First-principles data

Compound; Symmetry; Case; Functional; Remark; Result
TiLiSi; P63/mmc; -; r2SCAN; -; "shear modulus G 36 GPa; Young's modulus E 96 GPa"
3C-IrSrO3(100) surface; -; -; r2SCAN; on (100), nearest to Ir and O; DFT-r2SCAN reaction barrier for H2 dissociation starting from the free molecule and clean surface 0.75 eV
C14 Zn2Mg(11-22) surface; -; -; r2SCAN; -; work function φ 4.10 eV
Rh2Pd6ZnIn7; Fd-3m; (110) surface; RPBE; -; E_ads(S) from RPBE -0.89 eV
Ga16Hf32O; I-42m; spin polarisation off; r2SCAN; -; enthalpy of formation -0.56 eV/atom
Hf2BiCsS6; Pnma; -; r2SCAN+rVV10; -; "shear modulus G 18 GPa; Young's modulus E 45 GPa"
ZnMg2O3; Cmcm; -; HSE06; -; magnetic moment per atom 0.00 Bohr magnetons per atom
Na2GeSeS2; Cmc21; -; r2SCAN; -; K0 26 GPa
CrTbSi(001) surface; P4/nmm; -; r2SCAN; -; E_surf 0.85 J m⁻²
irarsite (IrAsS); P213; (100) face; r2SCAN; on (100), nearest to As and Ir; "DFT-r2SCAN reaction barrier for H2 dissociation starting from the free molecule and clean surface 0.15 eV; Ea(H2* dissociation, r2SCAN) 0.92 eV; TS energy for H2 bond scission calculated with the r2SCAN meta-GGA 0.15 eV"
silver iodide(001) surface; I4/mmm; -; r2SCAN+rVV10; -; ionization potential 4.78 eV
Al3Co2Fe3; R3m; -; r2SCAN; -; K0 165 GPa